When magnesium polonide (F-43m, cubic) is calculated with r²SCAN+rVV10, the formation energy is -0.73 eV/atom.
We ran r²SCAN on Cr4 Lu1 Si2 (Pnnm, orthorhombic) (remark: the magnetic order is undecided) and found that its net magnetic moment is 0.11 μB/atom.
When Al1 Pd1 Sc1 Te5 (C2/m, monoclinic) (ISPIN = 1) is calculated with r²SCAN+rVV10, the formation energy is -0.73 eV/atom.
When cobalt(II) telluride (P4/nmm, tetragonal) is calculated with r²SCAN with spin-orbit coupling, self-consistent, the self-consistent anisotropy constant K in r2SCAN is 0.56 MJ/m³ and the self-consistent anisotropy energy per magnetic atom in r2SCAN is 0.155 meV.
We ran r²SCAN on Cu1 Ir1 O2 (P-1, triclinic) and found that its volume is 11.0 Å³/atom.
We ran r²SCAN+rVV10 on silicon monoselenide (P-1, triclinic) and found that its formation energy is -0.35 eV/atom.
We ran HSE06 on perovskite yttrium orthoferrite and found that its theoretical band gap is 3.63 eV. When it is measured, the band gap is 2.6 eV (n-type electrode).
When Cu2ZrO4 (Imma) is calculated with r²SCAN, the net magnetic moment is 0.29 μB/atom.
When Na4 O5 W1 (C2/m, monoclinic) is calculated with HSE06, the theoretical least direct gap is 4.98 eV and the theoretical band gap with spin-orbit coupling is 4.91 eV.
When the (101) facet of Hf1 Mn1 Ni1 Si2 Ti1 (P21/m, monoclinic) is calculated with r²SCAN+rVV10, the work function is 4.11 eV.
We ran r²SCAN on Au1 Cs8 Ga3 In5 Tl3 (P63, hexagonal) and found that its electronic permittivity by r2SCAN is 9.40.
When C26H22O2N6S16 (P-1, triclinic) is calculated with G₀W₀@r²SCAN, before the exciton, the theoretical band gap by G0W0, before the exciton is 2.14 eV.
When Au1 In2 Zr2 (Pbam, orthorhombic) is calculated with r²SCAN, the volume is 21.1 Å³/atom.
When Al3 N4 Sc1 (Cm, monoclinic) is calculated with GW (G₀W₀@r²SCAN), the theoretical band gap is 5.43 eV.
We ran r²SCAN+U on LiAlV2O4 (P2/m) and found that its formation energy is -2.50 eV/atom.
We ran r²SCAN+U+rVV10 on K2 O9 S2 V1 (Cc, monoclinic) and found that its volume is 13.9 Å³/atom.
We ran r²SCAN+DMFT at 600 K with a fixed double counting, paramagnetic on NiCoS4 (P21/c) (double counting: fixed, bands: r2scan, kelvin: 600) and found that its paramagnet's gap by DMFT is 0.0 eV and its paramagnet's largest lasting local moment along one axis by DMFT is 0.60 μB.
When DyMn2Co3 (P63mc) is calculated with r²SCAN (remark: 4f levels left out), the theoretical band gap is 0.00 eV.
When Fe8 O18 Ti3 (C2/m, monoclinic) is calculated with LDA+U, by the generalised Bloch theorem, the gain of a spin spiral over the lowest collinear order, by the generalised Bloch theorem is 9.7 meV per magnetic atom and the period of the spin spiral, by the generalised Bloch theorem is 12 Å.
We ran r²SCAN on Ga2 Mg1 O2 (P3m1, trigonal) and found that its net magnetic moment is 0.00 μB/atom.
We ran r²SCAN on F1 O4 Sr2 V1 (P21/c, monoclinic) and found that its volume is 15.0 Å³/atom.
We ran r²SCAN+U on Cu2 Ge3 O8 (C2/m, monoclinic) and found that its volume is 10.3 Å³/atom.
We ran r²SCAN on Hf3 N3 Y1 (P6/mmm, hexagonal) and found that its formation energy is -1.42 eV/atom.
When W4Si3 (P4/nmm) is calculated with r²SCAN, the volume is 14.3 Å³/atom.